With AM05+SOC, we obtain for orthorhombic MnCoSi (space group Pnma) (+3% biaxial strain in the (001) plane) a magnetic moment per atom of 1.1 Bohr magnetons per atom. With LDA, we obtain for Fe3Pt4Cu (space group P4/mmm) a magnetic moment per atom of 1.2 Bohr magnetons per atom. Calculations on Co7Ag (space group Fm-3m) with LDA (VWN) yield a magnetic moment per atom of 1.4 Bohr magnetons per atom. With PBEsol, we obtain for BaCo2Si (space group P6_3/mmc) (remark: doubtful) a magnetic moment per atom of 0.4 Bohr magnetons per atom. Calculations on MnCr4Al (space group F-43m) (on the lattice of WCr4Al) with MGGAC yield a magnetic moment per atom of 0.3 Bohr magnetons per atom. With LDA, we obtain for C26H12Br4FeO2S12 (space group C2/c) (-2% biaxial strain in the (001) plane) a magnetic moment per atom of 0.1 Bohr magnetons per atom. Calculations on Mn8Co10NiPd (space group I4/mmm) (-2.4% biaxial strain in the (001) plane) with PBEsol yield a magnetic moment per atom of 1.7 Bohr magnetons per atom. Calculations on NbTa3Co7Cu (space group P3m1) with PBEsol yield a magnetic moment per atom of 0.2 Bohr magnetons per atom.